Computed values

Crystal	Symmetry	System	Functional	Remark	Result	experimental value
karrooite (magnesium dititanate)	-	substitutional Na impurity at the Mg site (NaMg), substituted fraction x = 1/6	LDA	doubtful: the moment doesn't fit the electron count, so bands are partly filled on this k-mesh	computed largest energy gap near the Fermi level 2.752 eV; computed HOMO-LUMO energy gap ΔE$_{HL}$ 0.000 eV	undoped MgTi2O5 (pseudobrookite, Cmcm): band gap 3.4 eV
Heusler TiNi2Ga	Fm-3m	(110) surface, 6.2 Å film	SevenNet-l3i5 (machine-learned potential)	-	surface formation energy 1.33 J/m²	-